Q: What does DFT (r2SCAN) give for an O atom (bonded to 1 In and 3 Zn; 3.28 Å from the defect) at an O vacancy holding one H (charge +1; as H on metal; the missing O was bonded to 3 In and 1 Zn; nearest metals Zn at 1.8 Å, In at 2.1 Å, In at 2.4 Å, In at 2.5 Å and Ga at 3.6 Å) in a-InGaZnO$_4$ (remark: not checked against measurements; a learned potential made the glass; without the cell's charged background, about 0.2 eV higher per unit of positive charge; with the core hole its sign may differ)?
A: The initial-state O 1s core-level shift (CLS) from the mean O binding energy in the defect-free film is -0.08 eV and the initial-state O 1s core-level shift (CLS) from the same atom's binding energy in the pristine structure is 0.03 eV.